First-principles data

Crystal  Symmetry  Functional  Computed E_gap [eV]
monoclinic YCuSe2  P2/m, #10  BLYP  1.1